DFT results

Formula  Space group  Case  Theory  Remark  Formation energy [eV]
Zr-Co-Zn compound ZrCoZn$_4$  Pmma  neutral Zn vacancy (next to 2 Co), 24-atom cell, from the pure elements  LDA  doubtful: it includes the strain energy of another functional's geometry  1.63
In2SSeTe  -  neutral Se-on-Te antisite in a sheet, 35-atom cell, from the pure elements  HSE06  doubtful: it includes the strain energy of another functional's geometry  -0.66